DFT results

Ga2In3AlAs6 (P1, No. 1) was studied in PBEsol+D3(BJ) (remark: doubtful: it includes the strain energy of another functional's geometry), where its mixing energy relative to In2GaAs3 and Al2GaAs3 in the Cc structure equals 3.766 meV/atom.